DFT results

NbTi3LaN5 [No. 25] / DFT (r2SCAN) / ρ: 6.50 g/cm³ / decomposition energy ΔE_d (compound minus competing phases): 61 meV/atom / atomisation energy per atom: 6.52 eV atom⁻¹ / density of states at the Fermi level: 0.37 per eV per atom
Na4Pt7Ga6 [Im-3m] / DFT (r2SCAN) / ρ: 10.91 g/cm³ / decomposition energy ΔE_d (compound minus competing phases): 60 meV/atom / atomisation energy per atom: 4.17 eV atom⁻¹ / density of states at the Fermi level: 0.19 per eV per atom
Hg2Pd5Pa [No. 123] / DFT (r2SCAN) / ρ: 13.73 g/cm³ / decomposition energy ΔE_d (compound minus competing phases): 30 meV/atom / atomisation energy per atom: 3.98 eV atom⁻¹ / density of states at the Fermi level: 0.70 per eV per atom
Sn5Ge [No. 86] / DFT (r2SCAN) / ρ: 5.41 g/cm³ / decomposition energy ΔE_d (compound minus competing phases): 55 meV/atom / atomisation energy per atom: 3.31 eV atom⁻¹
ZrTiGeO6 [P321] / DFT (PBEsol) / ρ: 5.32 g/cm³ / decomposition energy ΔE_d (compound minus competing phases): 37 meV/atom
Nb6AlSc4MnO24 [No. 2] / DFT (r2SCAN) / ρ: 4.93 g/cm³ / atomisation energy per atom: 6.77 eV atom⁻¹
Cd6Cs4S9 [No. 1] / DFT (r2SCAN) / ρ: 4.36 g/cm³ / atomisation energy per atom: 2.86 eV atom⁻¹
Cd3Pd2 [No. 12] / r²SCAN+rVV10 / ρ: 10.54 g/cm³ / decomposition energy ΔE_d (compound minus competing phases): 86 meV/atom / atomisation energy per atom: 2.88 eV atom⁻¹ / density of states at the Fermi level: 0.35 per eV per atom
GaNbGe [No. 63] / DFT (r2SCAN) / ρ: 8.00 g/cm³ / decomposition energy ΔE_d (compound minus competing phases): 13 meV/atom / atomisation energy per atom: 4.74 eV atom⁻¹ / density of states at the Fermi level: 0.24 per eV per atom
D022 TaAl3 [I4/mmm] / r²SCAN+rVV10 / ρ: 6.98 g/cm³ / decomposition energy ΔE_d (compound minus competing phases): -119 meV/atom / atomisation energy per atom: 5.25 eV atom⁻¹ / density of states at the Fermi level: 0.16 per eV per atom; vs measured: density = 7.02 g/cm³ (298 K), cohesive energy = 4.79 eV per atom (DO22, derived from heat of formation)
Ir2VO6 [P42/mnm] / DFT (r2SCAN) / ρ: 9.46 g/cm³ / decomposition energy ΔE_d (compound minus competing phases): 16 meV/atom / atomisation energy per atom: 5.50 eV atom⁻¹ / density of states at the Fermi level: 0.33 per eV per atom
beta-Bi2Rh / r²SCAN+rVV10 / ρ: 11.31 g/cm³ / decomposition energy ΔE_d (compound minus competing phases): 19 meV/atom / atomisation energy per atom: 3.82 eV atom⁻¹ / density of states at the Fermi level: 0.18 per eV per atom; vs measured: Bi2Rh (α, P21/c): density = 11.86 g/cm³ (pycnometric)
rocksalt HfN [No. 225], no spin / DFT (r2SCAN) / ρ: 13.80 g/cm³ / atomisation energy per atom: 7.45 eV atom⁻¹ / density of states at the Fermi level: 0.298 per eV per atom; vs measured: HfN (Fm-3m): density = 14 g/cm³ (theoretical density); HfN (NaCl type, Fm-3m): cohesive energy = 7.99 eV per atom
Au3LuO6 [No. 12] / DFT (r2SCAN) / ρ: 10.30 g/cm³ / decomposition energy ΔE_d (compound minus competing phases): -25 meV/atom / atomisation energy per atom: 4.28 eV atom⁻¹
BiS2 [No. 36] / r²SCAN+rVV10 / ρ: 6.20 g/cm³ / decomposition energy ΔE_d (compound minus competing phases): 16 meV/atom / atomisation energy per atom: 3.26 eV atom⁻¹
BaSe2 [No. 15] / r²SCAN+rVV10 / ρ: 4.96 g/cm³ / decomposition energy ΔE_d (compound minus competing phases): 11 meV/atom / atomisation energy per atom: 4.18 eV atom⁻¹; vs measured: density = 4.94 g/cm³ (ThC2 type, X-ray diffraction)